| formula | symmetry | system | functional | result | experimental value |
|---|---|---|---|---|---|
| V<sub>3</sub>Cr<sub>2</sub>Al | P4/mmm | - | PBEsol | electronic density of states near the Fermi level (within about 0.2 eV) 0.786 states/eV per atom; shear modulus (VRH average) 66.71 GPa; VRH Young's modulus 179.9 GPa; stiffness matrix element C11 348.7 GPa; stiffness matrix element C12 125.9 GPa; stiffness matrix element C13 136.2 GPa | - |
| TaTiRu2 | Pmma | +1.5% biaxial strain in the (010) plane | AM05 | electronic density of states near the Fermi level (within about 0.2 eV) 0.646 states/eV per atom | - |
| VC | P-6m2 | - | r²SCAN | electronic density of states near the Fermi level (within about 0.2 eV) 0.351 states/eV per atom; average Fermi velocity 3.736 10⁵ m/s; spin polarization P close to the Fermi level 9.24 %; shear modulus (VRH average) 161.1 GPa; VRH Young's modulus 407.3 GPa; stiffness matrix element C11 496.3 GPa | VC (Fm-3m): shear modulus 157 GPa (298 K), Young's modulus 422 GPa |
| Zr<sub>2</sub>VSi<sub>2</sub> | P4/mbm | - | revTPSS | electronic density of states near the Fermi level (within about 0.2 eV) 0.569 states/eV per atom | - |
| GaB3N3P | Amm2 | - | HSE06 | electronic density of states near the Fermi level (within about 0.2 eV) 0.214 states/eV per atom | - |
| MoSi2-type Au2Al | I4/mmm | - | r²SCAN | electronic density of states near the Fermi level (within about 0.2 eV) 0.223 states/eV per atom; average Fermi velocity 12.31 10⁵ m/s; shear modulus (VRH average) 30.19 GPa; VRH Young's modulus 84.83 GPa; ν<sub>VRH</sub> 0.405 | - |
| Ti<sub>3</sub>RuZn<sub>2</sub> | P4/mmm | under uniaxial strain of +2% in the [001] direction | PBEsol | electronic density of states near the Fermi level (within about 0.2 eV) 0.472 states/eV per atom; total energy per atom referenced to zero strain 1.477 meV atom⁻¹; stress along the uniaxial loading direction (positive for tension) 1.705 GPa | - |
| Si<sub>2</sub>Ge<sub>3</sub>C | P3m1 | - | mBEEF | electronic density of states near the Fermi level (within about 0.2 eV) 0.069 states/eV per atom | - |